a-InGaZnO (In:Ga:Zn = 4:1:1), Ga atom (bonded to 5 O; 3.73 Å from the defect) at interstitial H (charge -1; as a hydroxyl; nearest metals Zn at 2.4 Å, In at 2.7 Å, In at 3.1 Å, Ga at 3.1 Å and Ga at 3.2 Å) by r²SCAN (remark: not checked against measurements; a learned potential made the glass; it may ionize in a larger cell; metals trap two of the electrons, and in HSE06 such forms are almost never as stable as charge +1; includes a lasting rearrangement of the glass; without the cell's charged background, about 0.2 eV higher per unit of positive charge; with the core hole its sign may differ) => initial-state ΔBE(Ga 1s) vs. the Ga mean in the defect-free film -0.21 eV, Ga 1s binding energy shift without final-state effects, relative to the same atom in the absence of the defect 0.07 eV
amorphous In-Ga-Zn oxide (In:Ga:Zn = 3:2:1), Ga atom (bonded to 5 O; to 4 O without the defect; 3.94 Å from the defect) at an O vacancy (charge +2; the missing O was bonded to 3 In and 1 Ga; nearest metals In at 2.3 Å, In at 2.4 Å, Ga at 2.4 Å, In at 2.5 Å and Ga at 3.7 Å) by r²SCAN (remark: not checked against measurements; a learned potential made the glass; without the cell's charged background, about 0.2 eV higher per unit of positive charge; with the core hole its sign may differ) => initial-state ΔBE(Ga 1s) vs. the Ga mean in the defect-free film -0.37 eV, Ga 1s binding energy shift without final-state effects, relative to the same atom in the absence of the defect -0.19 eV
a-InGaZnO (In:Ga:Zn = 1:4:1), Ga atom (bonded to 4 O; 3.56 Å from the defect) at an O vacancy holding one H (charge -1; as H on metal; the missing O was bonded to 3 Ga; nearest metals Ga at 1.7 Å, Ga at 1.7 Å, Ga at 1.7 Å, Ga at 3.5 Å and Ga at 3.7 Å) by r²SCAN (remark: not checked against measurements; a learned potential made the glass; metals trap two of the electrons, and in HSE06 such forms are almost never as stable as charge +1; without the cell's charged background, about 0.2 eV higher per unit of positive charge; with the core hole its sign may differ) => initial-state ΔBE(Ga 1s) vs. the Ga mean in the defect-free film -0.57 eV, Ga 1s binding energy shift without final-state effects, relative to the same atom in the absence of the defect -0.04 eV
a-InGaZnO (In:Ga:Zn = 1:3:2), Ga atom (bonded to 4 O; 3.55 Å from the defect) at interstitial H (charge -1; as a hydroxyl; nearest metals Zn at 2.4 Å, Zn at 2.4 Å, Zn at 2.4 Å, Ga at 2.6 Å and In at 2.7 Å) by r²SCAN (remark: not checked against measurements; a learned potential made the glass; metals trap two of the electrons, and in HSE06 such forms are almost never as stable as charge +1; includes a lasting rearrangement of the glass; without the cell's charged background, about 0.2 eV higher per unit of positive charge; with the core hole its sign may differ) => initial-state ΔBE(Ga 1s) vs. the Ga mean in the defect-free film -0.27 eV, Ga 1s binding energy shift without final-state effects, relative to the same atom in the absence of the defect -0.28 eV
amorphous oxide of Ga and Zn in the atomic ratio 2:1, Ga atom (bonded to 4 O; 3.17 Å from the defect) at an O vacancy with one H 3.5 Å away (charge -1; as H on metal; the missing O was bonded to 2 Ga and 1 Zn; the metals nearest to the vacant site are Ga at 1.3 Å, Ga at 1.8 Å, Zn at 2.1 Å, Ga at 3.2 Å and Ga at 3.5 Å) by r²SCAN (remark: not checked against measurements; a learned potential made the glass; metals trap two of the electrons; without the cell's charged background, about 0.2 eV higher per unit of positive charge; with the core hole its sign may differ) => initial-state ΔBE(Ga 1s) vs. the Ga mean in the defect-free film 0.19 eV, Ga 1s binding energy shift without final-state effects, relative to the same atom in the absence of the defect -0.14 eV
amorphous oxide of Ga and Zn in the atomic ratio 1:2, Ga atom (bonded to 4 O; 3.40 Å from the defect) at an O vacancy holding one H (charge -1; as H on metal; the missing O was bonded to 2 Ga and 1 Zn; nearest metals Zn at 1.8 Å, Ga at 1.9 Å, Ga at 2.1 Å, Zn at 2.7 Å and Ga at 3.4 Å) by r²SCAN (remark: not checked against measurements; a learned potential made the glass; metals trap two of the electrons, and in HSE06 such forms are almost never as stable as charge +1; without the cell's charged background, about 0.2 eV higher per unit of positive charge; with the core hole its sign may differ) => initial-state ΔBE(Ga 1s) vs. the Ga mean in the defect-free film 0.17 eV, Ga 1s binding energy shift without final-state effects, relative to the same atom in the absence of the defect -0.18 eV
amorphous oxide of In and Ga in the atomic ratio 1:2, Ga atom (bonded to 6 O; to 5 O without the defect; 3.86 Å from the defect) at interstitial H (charge -1; as H on metal; nearest metals Ga at 1.5 Å, Ga at 1.9 Å, Ga at 2.8 Å, In at 3.0 Å and Ga at 3.1 Å) by r²SCAN (remark: not checked against measurements; a learned potential made the glass; usually not the lowest form at this charge; without the cell's charged background, about 0.2 eV higher per unit of positive charge; with the core hole its sign may differ) => initial-state ΔBE(Ga 1s) vs. the Ga mean in the defect-free film -0.34 eV, Ga 1s binding energy shift without final-state effects, relative to the same atom in the absence of the defect -0.25 eV
a-InGaZnO (In:Ga:Zn = 1:3:6), Ga atom (with a share of the trapped electrons; neighbours O at 1.86, 1.87 and 1.87 Å; nearest metal Zn at 2.61 Å; 1.63 Å from the defect) at an O vacancy (charge 0; the missing O was bonded to 1 Ga and 3 Zn; nearest metals Ga at 1.6 Å, Zn at 1.7 Å, Zn at 1.8 Å, Zn at 2.7 Å and Zn at 3.0 Å) by r²SCAN (remark: not checked against measurements; a learned potential made the glass; with the core hole its sign may differ) => initial-state ΔBE(Ga 1s) vs. the Ga mean in the defect-free film -0.08 eV, Ga 1s binding energy shift without final-state effects, relative to the same atom in the absence of the defect 0.12 eV
amorphous oxide of Ga and Zn in the atomic ratio 5:1, Ga atom (bonded to 4 O; 2.46 Å from the defect) at interstitial H (charge +1; as a hydroxyl; nearest metals Ga at 2.5 Å, Ga at 2.5 Å, Ga at 2.8 Å, Zn at 3.1 Å and Zn at 3.3 Å) by r²SCAN (remark: not checked against measurements; a learned potential made the glass; without the cell's charged background, about 0.2 eV higher per unit of positive charge; with the core hole its sign may differ) => initial-state ΔBE(Ga 1s) vs. the Ga mean in the defect-free film 0.19 eV, Ga 1s binding energy shift without final-state effects, relative to the same atom in the absence of the defect 0.50 eV
am-Ga2O3, Ga atom (bonded to 6 O; to 5 O without the defect; 3.78 Å from the defect) at an O vacancy (charge +2; the missing O was bonded to 3 Ga; nearest metals Ga at 1.9 Å, Ga at 2.4 Å, Ga at 2.7 Å, Ga at 3.0 Å and Ga at 3.2 Å) by r²SCAN (remark: not checked against measurements; a learned potential made the glass; without the cell's charged background, about 0.2 eV higher per unit of positive charge; with the core hole its sign may differ) => initial-state ΔBE(Ga 1s) vs. the Ga mean in the defect-free film 0.38 eV, Ga 1s binding energy shift without final-state effects, relative to the same atom in the absence of the defect 0.02 eV
a-InGaZnO (In:Ga:Zn = 2:3:1), Ga atom (bonded to 4 O; 3.90 Å from the defect) at interstitial H (charge +1; as a hydroxyl; nearest metals Ga at 2.4 Å, Ga at 2.5 Å, In at 2.7 Å, Ga at 2.9 Å and Ga at 3.0 Å) by r²SCAN (remark: not checked against measurements; a learned potential made the glass; without the cell's charged background, about 0.2 eV higher per unit of positive charge; with the core hole its sign may differ) => initial-state ΔBE(Ga 1s) vs. the Ga mean in the defect-free film 0.09 eV, Ga 1s binding energy shift without final-state effects, relative to the same atom in the absence of the defect 0.15 eV
amorphous oxide of Ga and Zn in the atomic ratio 1:1, Ga atom (neighbours O at 1.82, 1.83 and 1.93 Å; H at 1.63 Å; nearest metal Ga at 3.05 Å; 1.63 Å from the defect) at an O vacancy holding one H (charge +1; as H on metal; the missing O was bonded to 1 Ga and 2 Zn; nearest metals Ga at 1.7 Å, Zn at 2.0 Å, Zn at 2.2 Å, Zn at 2.9 Å and Zn at 3.8 Å) by r²SCAN (remark: not checked against measurements; a learned potential made the glass; without the cell's charged background, about 0.2 eV higher per unit of positive charge; with the core hole its sign may differ) => initial-state ΔBE(Ga 1s) vs. the Ga mean in the defect-free film 0.65 eV, Ga 1s binding energy shift without final-state effects, relative to the same atom in the absence of the defect 0.90 eV
amorphous oxide of In and Ga in the atomic ratio 2:1, Ga atom (bonded to 6 O; 3.64 Å from the defect) at an O vacancy holding two H (charge 0; as two H on metals; the missing O was bonded to 2 In and 2 Ga; nearest metals In at 1.9 Å, Ga at 2.1 Å, In at 2.1 Å, Ga at 2.9 Å and Ga at 3.4 Å) by r²SCAN (remark: not checked against measurements; a learned potential made the glass; includes a lasting rearrangement of the glass; with the core hole its sign may differ) => initial-state ΔBE(Ga 1s) vs. the Ga mean in the defect-free film 0.05 eV, Ga 1s binding energy shift without final-state effects, relative to the same atom in the absence of the defect -0.06 eV
amorphous In-Ga oxide (In:Ga = 1:1), Ga atom (bonded to 4 O and 1 H; to 5 O without the defect; 1.92 Å from the defect) at an O vacancy holding two H (charge 0; as two H on metals; the missing O was bonded to 2 In and 2 Ga; nearest metals Ga at 2.2 Å, Ga at 2.2 Å, In at 2.3 Å, In at 2.8 Å and In at 3.4 Å) by r²SCAN (remark: not checked against measurements; a learned potential made the glass; with the core hole its sign may differ) => initial-state ΔBE(Ga 1s) vs. the Ga mean in the defect-free film 0.54 eV, Ga 1s binding energy shift without final-state effects, relative to the same atom in the absence of the defect 0.45 eV
a-InGaZnO (In:Ga:Zn = 2:1:1), Ga atom (with a share of the trapped electrons; neighbours O at 1.91, 1.96 and 2.05 Å; nearest metal Zn at 2.49 Å; 1.65 Å from the defect) at an O vacancy holding one H (charge -1; as H on metal; the missing O was bonded to 1 Ga and 2 Zn; nearest metals Zn at 1.6 Å, Ga at 1.6 Å, Zn at 2.6 Å, Zn at 2.7 Å and Zn at 3.4 Å) by r²SCAN (remark: not checked against measurements; a learned potential made the glass; it may ionize in a larger cell; metals trap two of the electrons, and in HSE06 such forms are almost never as stable as charge +1; without the cell's charged background, about 0.2 eV higher per unit of positive charge; with the core hole its sign may differ) => initial-state ΔBE(Ga 1s) vs. the Ga mean in the defect-free film 0.04 eV, Ga 1s binding energy shift without final-state effects, relative to the same atom in the absence of the defect -0.19 eV
amorphous In-Ga-Zn oxide (In:Ga:Zn = 1:2:1), Ga atom (bonded to 4 O; 2.46 Å from the defect) at interstitial H (charge -1; as a hydroxyl; nearest metals Ga at 2.5 Å, In at 2.7 Å, In at 3.0 Å, Ga at 3.1 Å and Zn at 3.1 Å) by r²SCAN (remark: not checked against measurements; a learned potential made the glass; it may ionize in a larger cell; metals trap two of the electrons, and in HSE06 such forms are almost never as stable as charge +1; without the cell's charged background, about 0.2 eV higher per unit of positive charge; with the core hole its sign may differ) => initial-state ΔBE(Ga 1s) vs. the Ga mean in the defect-free film 0.27 eV, Ga 1s binding energy shift without final-state effects, relative to the same atom in the absence of the defect 0.53 eV
amorphous In-Ga oxide (In:Ga = 1:5), Ga atom (bonded to 4 O; 3.39 Å from the defect) at an O vacancy holding two H (charge 0; as two H on metals; the missing O was bonded to 3 Ga; nearest metals Ga at 1.9 Å, Ga at 2.0 Å, Ga at 2.1 Å, Ga at 3.7 Å and Ga at 3.9 Å) by r²SCAN (remark: not checked against measurements; a learned potential made the glass; with the core hole its sign may differ) => initial-state ΔBE(Ga 1s) vs. the Ga mean in the defect-free film -0.12 eV, Ga 1s binding energy shift without final-state effects, relative to the same atom in the absence of the defect -0.01 eV
a-InGaZnO (In:Ga:Zn = 10:1:1), Ga atom (neighbours O at 1.80, 1.83 and 1.87 Å; H at 1.64 Å; nearest metal Zn at 3.12 Å; 1.64 Å from the defect) at an O vacancy holding one H (charge +1; as H on metal; the missing O was bonded to 3 In and 1 Ga; nearest metals Ga at 1.9 Å, In at 2.3 Å, In at 2.5 Å, In at 2.8 Å and In at 3.5 Å) by r²SCAN (remark: not checked against measurements; a learned potential made the glass; without the cell's charged background, about 0.2 eV higher per unit of positive charge; with the core hole its sign may differ) => initial-state ΔBE(Ga 1s) vs. the Ga mean in the defect-free film 0.47 eV, Ga 1s binding energy shift without final-state effects, relative to the same atom in the absence of the defect 0.43 eV
a-InGaZnO (In:Ga:Zn = 1:1:4), Ga atom (bonded to 4 O; 3.37 Å from the defect) at an O vacancy (charge +2; the missing O was bonded to 1 In, 1 Ga and 2 Zn; nearest metals Zn at 2.1 Å, Zn at 2.3 Å, Ga at 2.3 Å, In at 2.6 Å and Ga at 2.9 Å) by r²SCAN (remark: not checked against measurements; a learned potential made the glass; without the cell's charged background, about 0.2 eV higher per unit of positive charge; with the core hole its sign may differ) => initial-state ΔBE(Ga 1s) vs. the Ga mean in the defect-free film 0.51 eV, Ga 1s binding energy shift without final-state effects, relative to the same atom in the absence of the defect 0.33 eV
a-InGaZnO (In:Ga:Zn = 3:1:1), Ga atom (bonded to 4 O; to 5 O without the defect; 2.44 Å from the defect) at interstitial H (charge -1; as H on metal; nearest metals In at 1.7 Å, Ga at 2.4 Å, Ga at 2.9 Å, In at 2.9 Å and In at 3.2 Å) by r²SCAN (remark: not checked against measurements; a learned potential made the glass; usually not the lowest form at this charge; without the cell's charged background, about 0.2 eV higher per unit of positive charge; with the core hole its sign may differ) => initial-state ΔBE(Ga 1s) vs. the Ga mean in the defect-free film 0.33 eV, Ga 1s binding energy shift without final-state effects, relative to the same atom in the absence of the defect 0.23 eV